Calculated properties

When a neutral La vacancy (site 1 of 2) in La6NSe3S2 [C2/m] (36-atom cell, from the pure elements) is calculated with DFT (PBEsol), the defect formation energy is 2.8 eV.

We ran SG4 on a neutral zinc monovacancy (site 1 of 3) in tetragonal Ca<sub>2</sub>Zn<sub>4</sub>InGa<sub>3</sub> [P-4m2] (vs. pure elements, 30 atoms/cell) (remark: doubtful: it includes the strain energy of another functional's geometry) and found that its defect formation energy is 1.4 eV.

When CaCu2Al2 [P4/nmm] is calculated with r2SCAN meta-GGA, the energy of formation is -0.3 eV per atom.

When Ba4Te2PS7 [Cm] (middle pair) is calculated with DFT (PBEsol) (remark: doubtful: the reference from which the result counts may be unsound), the interaction energy of the pair (negative for attraction) is -0.856 eV.

We ran DFT (PBEsol) on tetragonal Lu<sub>2</sub>MoO<sub>6</sub> [I-42m] and found that its bulk modulus is 141 GPa.

We ran HSE12s on a neutral iridium-on-zinc antisite in cubic Ir<sub>2</sub>ZnGa [Fm-3m] (simulation box of 32 atoms) and found that its density of states within about 0.4 eV of the Fermi level is 0.206 states/eV per atom.

When a neutral cobalt-on-germanium antisite (next to 3 Co, 2 Ge and 6 Pd) in hexagonal PdCoGe [P-62m] (vs. pure elements, 27 atoms/cell) is calculated with r2SCAN meta-GGA (remark: not the ground state), the defect formation energy is 1.1 eV.

We ran HSE06 hybrid DFT on a (001)-cut slab of Sc<sub>2</sub>TaNbGe<sub>2</sub> (thickness ~15 Å, Zr replacing the outermost Sc atoms) and found that its work function is 2.7 eV.

When the (010) surface plane of orthorhombic InGa<sub>4</sub>PAs<sub>4</sub> [Imm2] (8.1-Å-thick slab) is calculated with PBEsol+D3, the ionization potential is 4.9 eV.

We ran r2SCAN meta-GGA on the (001) surface plane of tetragonal ScZrTe [P4/nmm] (7.9-Å-thick slab) and found that its density of states within about 0.2 eV of the Fermi level is 1.467 states/eV per atom.

We ran DFT (PBEsol) on KLiRhF6 [P312] and found that its elastic constant C44 is 14.67 GPa, its largest spin moment on one atom is 0.589 μB, its Poisson's ratio (Hill average) is 0.309, its longitudinal speed of sound in a polycrystal is 3.748 km/s, its transverse speed of sound in a polycrystal is 1.970 km/s and its elastic Debye temperature is 264.9 K.

We ran WC on the (110) surface of In2AlAs3 [C2221] (16.9 Å film) (remark: doubtful: it includes the strain energy of another functional's geometry) and found that its surface energy is 0.8 J/m².

We ran TASK on the (100) surface of KCdAs [P4/nmm] (6.8 Å film) and found that its electron affinity is 1.7 eV.

We ran r2SCAN+D3(BJ)-ATM on AgBC4N4 [P-43m] and found that its computed widest gap near the Fermi level is 4.600 eV and its computed gap between filled and empty levels is 4.600 eV.

When Au substituting for Zn (site 4 of 5) in 15R-ZnS [R3m] (1 in 15) is calculated with DFT (PBEsol), the substitution energy is 2.7 eV.

We ran DFT-LDA on the (10-10) surface plane of hexagonal AlTiSiN [P6<sub>3</sub>mc] (4.9-Å-thick slab) (remark: doubtful: the gap is so narrow that the bands may be crossed or inverted) and found that its computed smallest direct gap is 0.146 eV.